At the r2SCAN+rVV10 level, free-standing ZrO2(111) (cubic P-43m parent phase, thickness of 5 cation layers) (adsorbates: none, symmetry: constrained) (remark: not checked against measurements; keeps its phase only while its symmetry is held) shows a surface stress along the 7.22 Å cell edge (tensile positive) of 5.27 N/m, a surface stress τ transverse to the 7.22 Å unit-cell edge (τ > 0 tensile) of 5.27 N/m and an unsigned shear surface stress along the cell's 7.22 Å side of 0.00 N/m.